We ran r2SCAN on HSE06 geometries on Sc on Zr's site next to Sc on Zr's site in monoclinic ZrO2 (P21/c) (charge -1, spin 1/2, about C1 symmetry, nucleus: Zr with 7 O at 2.05 to 2.24 Å, 2.24 Å from the atom with the most spin) (remark: this charge is never the stable one) and found that its CQ(⁹¹Zr) is -31.8 MHz and its atomic spin population (Voronoi partitioning) is -0.014 electrons.

We ran hybrid DFT (HSE06) on a defect pair of an oxygen vacancy and a tungsten-for-hafnium substitution in ordered Hf0.5Zr0.5O2 (Pc, monoclinic) (polar orthorhombic phase, Hf and Zr in alternate (001) planes, charge -1, spin 1/2, on the O site with 1 Hf and 2 Zr at a mean 2.11 Å, about C1 symmetry, nucleus: Zr with 7 O at 2.03 to 2.32 Å, 3.44 Å from the atom with the most spin) (remark: not checked against measurements; this charge is never the stable one; the ground state is unsure) and found that its CQ(⁹¹Zr) is -25.7 MHz and its EFG asymmetry parameter η is 0.69.